Simulation summary

Task: estimate the r²SCAN+rVV10 result for the reaction 1/2 S2(g) → S(surface) on initially bare Cu(100), after adsorbing 3.9 S per nm² (1.01 nm² cell) (remark: this method missed its lab check).
Answer: integral reaction energy at this coverage, averaged from zero coverage -2.90 eV and mean differential reaction energy over the coverage step from 1.0 per nm² to this coverage -2.91 eV